Calculated properties

Within rev-vdW-DF2//r²SCAN+rVV10, the etch step (*N)2(*NH)Si(NH2) + HF(g) + NH3(g) → (*N)(*NH)SiF(NH2) + *NH + NH3(g) (HF breaking the Si-N back bond (to *N), with NH3 as the proton's relay) on amorphous Si3N4 with 4.3 NH2 and 4.3 NH per nm² (at the Si that starts bonded to N at 1.71, N at 1.71, N at 1.81 and N at 1.85 Å, whose 1.81 Å bond breaks, 1.16 nm² cell) (remark: not checked against measurements; a better way to the gas may need less; its edge-sharing tetrahedra may be unusually reactive; one patch of a glass that a learned potential made; one site of one small amorphous model; the surface is metastable, as it has a lower form) is found to have a desorption energy of the gas-phase product of 0.55 eV.

The etch step (*O)SiF3 + ClF3(g) → *OClF2 + SiF4(g) (ClF3 breaking the last Si-O back bond; once the site has reacted with 1 HF) on α-quartz SiO2(0001) with 9.7 geminal silanols per nm² (1.44 nm² cell) was studied in rev-vdW-DF2//r²SCAN+rVV10 (remark: not checked against measurements; a better way to the gas may need less), where its desorption energy of the gas-phase product equals 0.29 eV.